{"formula": "monoclinic HfO2", "sg": "P21/c", "case": "S migration by the vacancy mechanism, path: the lowest for long-range travel within one plane, on O's site, paired with a vacancy of O, charge +2", "xc": "r2SCAN", "remark": "a rival form or path lies close; not checked against measurements", "migration volume (positive if pressure raises the barrier) [Å³]": 3.2, "slope of the migration barrier with tensile biaxial strain in the (001) plane [meV/%]": -8, "slope of the migration barrier with tensile strain under uniaxial stress along [100] [meV/%]": 44}
{"formula": "CrB-type VB", "case": "with b the longest axis and c the shortest", "xc": "PBEsol + Boltzmann transport with electron-phonon scattering", "remark": "the same calculation in r2SCAN missed its lab check on Hall coefficients for a constant mean free path", "ordinary weak-field Hall coefficient at 295 K (negative if electron-like) (field along a) [×10⁻¹⁰ m³/C]": -6.47, "ordinary weak-field Hall coefficient at 295 K (negative if electron-like) (field along b) [×10⁻¹⁰ m³/C]": -1.66, "ordinary weak-field Hall coefficient at 295 K (negative if electron-like) (field along c) [×10⁻¹⁰ m³/C]": -8.01, "ordinary weak-field Hall coefficient at 295 K (negative if electron-like) (averaged over directions) [×10⁻¹⁰ m³/C]": -5.38, "phonon-limited Hall mobility at 295 K (from the means over directions) [cm²/(V s)]": 61}
{"formula": "vacancy-compensated Mg-doped Hf0.5Zr0.5O2 (monoclinic, P21/c) with 6.25% Mg on cation sites and 3.12% vacancies on O sites", "case": "ε_xx = ε_yy = -2% referred to the polar phase's (001) plane, this phase's own lowest-energy orientation, one SQS realization, Hf15Zr15Mg2O62", "xc": "r²SCAN+rVV10", "effective coordination number of Mg": 5.8, "mean bond length of Mg [Å]": 2.087, "effective coordination number of Hf": 6.5, "mean bond length of Hf [Å]": 2.102, "effective coordination number of Zr": 6.5, "mean bond length of Zr [Å]": 2.115}
{"formula": "tBuCOOH adsorbed on bare Cu2O(111)", "case": "molecular adsorbate, areal density 0.81 nm⁻²", "xc": "RPBE-D3//r²SCAN+rVV10", "adsorption energy (negative if bound) [eV]": -1.52}
{"formula": "gas-phase dissociative ionization e⁻ + Pd(allyl)H → Pd(allyl) + H⁺ + 2 e⁻", "xc": "B2GP-PLYP-D3(BJ)//ωB97X-D3(BJ)", "remark": "not checked against measurements", "thermochemical threshold energy at 0 K [eV]": 16.32}
{"formula": "gas-phase dissociative ionization e⁻ + Re(OMe) → Re + OCH3⁺ (rearranged) + 2 e⁻", "xc": "PBE0-D3(BJ)//ωB97X-D3(BJ)", "remark": "not checked against measurements", "thermochemical threshold energy at 0 K [eV]": 10.16}
{"formula": "gaseous Rh(N2)", "case": "name: (dinitrogen)rhodium", "xc": "ωB97X-D3(BJ)", "Rh-N distance (center to ligand) [Å]": 1.926}
{"formula": "gaseous RhCp(CO)(PF3)⁻", "case": "doublet, anion of: carbonyl(cyclopentadienyl)(trifluorophosphine)rhodium", "xc": "ωB97X-D3(BJ)", "Hirshfeld spin population on the carbonyl ligand": 0.17, "Hirshfeld spin population on the trifluorophosphine ligand": 0.10}
{"formula": "gas-phase reaction HfH4 + H2O → HfH3(OH) + H2", "xc": "r²SCAN-D4//PBE0-D3(BJ)", "remark": "not checked against measurements", "reaction enthalpy at 298 K [kJ/mol]": -216.1}
{"formula": "Si0.5Ge0.5(100)-(2×1), with one H on each dimer atom", "case": "reaction Ge2H6 → GeH2(GeH3)* + H* (opening one of the surface's Si-Ge bonds), 1.22 nm² cell", "xc": "optB88-vdW//r²SCAN+rVV10", "remark": "not checked against measurements; one random arrangement of the alloy", "reaction energy (from the separated reactants to the adsorbed products) [eV]": -0.65}
{"formula": "monoclinic Ga2O3", "case": "point defect Mn_Ga, charge +1, spin 3/2, on the Ga site with 6 O at a mean 2.00 Å, about Cs symmetry, nucleus: Ga with 6 O at 1.92 to 2.13 Å, 3.06 Å from the atom with the most spin, mean of 2 alike", "xc": "HSE06", "remark": "the isotropic part lacks core polarization", "principal ⁶⁹Ga hyperfine value (smallest in size) [MHz]": 16.5, "principal ⁶⁹Ga hyperfine value (middle in size) [MHz]": 16.8, "principal ⁶⁹Ga hyperfine value (largest in size) [MHz]": 20.2}
{"formula": "low-density amorphous InGaZnO4 (5.24 g/cm³)", "case": "Zn atom (bonded to 4 O; 3.07 Å from the defect) at an O vacancy (charge +2; the missing O was bonded to 1 In, 1 Ga and 1 Zn; nearest metals In at 1.8 Å, Zn at 2.1 Å, Ga at 2.5 Å, Zn at 2.8 Å and Zn at 3.1 Å)", "xc": "r2SCAN", "remark": "such values missed their lab check; a learned potential made the glass; includes a lasting rearrangement of the glass; the sign means little, as η is near 1", "quadrupole coupling C_Q of ⁶⁷Zn [MHz]": 25.4, "field-gradient asymmetry η": 0.93}
{"formula": "isolated neutral B–Ag atom pair", "case": "vs. E_cm, classical scattering on the repulsive part of V(r), lowest state found", "xc": "scalar-relativistic PBE0", "remark": "not checked against measurements", "momentum-transfer cross section (at 100 eV) [Å²]": 2.35, "momentum-transfer cross section (at 300 eV) [Å²]": 1.39, "momentum-transfer cross section (at 1000 eV) [Å²]": 0.643, "momentum-transfer cross section (at 3000 eV) [Å²]": 0.276}
{"formula": "orthorhombic Pca21 HfO2 in which Y takes 12.5% of the metal sites by filling one adjacent metal plane after another normal to the a axis and 3.12% of the O atoms are removed to balance the charge", "case": "mechanically free, Hf28Y4O62 cell, lowest of the unconstrained pathways found for reversing the polarization of 32 formula units", "xc": "r²SCAN+rVV10", "remark": "not checked against measurements", "switching barrier [meV per formula unit]": 46.8}
{"formula": "amorphous multicomponent oxide with In, Ga and Zn cations in a mole ratio of 3:2:1", "case": "O atom (bonded to 3 In and 1 Ga; 3.31 Å from the defect) at interstitial H (charge +1; as a hydroxyl; nearest metals Zn at 2.4 Å, Ga at 2.5 Å, In at 2.6 Å, In at 2.9 Å and Ga at 3.0 Å)", "xc": "r2SCAN", "remark": "such values missed their lab check; a learned potential made the glass", "quadrupole coupling C_Q of ¹⁷O [MHz]": -1.92, "field-gradient asymmetry η": 0.87}
{"formula": "amorphous indium zinc oxide with an atomic In:Zn ratio of 1:1", "case": "O atom (bonded to 2 In and 2 Zn; 3.07 Å from the defect) at interstitial H (charge -1; as H on metal; nearest metals Zn at 1.6 Å, In at 2.1 Å, In at 2.3 Å, Zn at 2.6 Å and Zn at 3.1 Å)", "xc": "r2SCAN", "remark": "not checked against measurements; a learned potential made the glass; usually not the lowest form at this charge; includes a lasting rearrangement of the glass; without the cell's charged background, about 0.2 eV higher per unit of positive charge; with the core hole its sign may differ", "initial-state O 1s binding-energy shift (relative to its element's mean in the defect-free film) [eV]": -0.03, "initial-state O 1s binding-energy shift (relative to the same atom without the defect) [eV]": 0.14}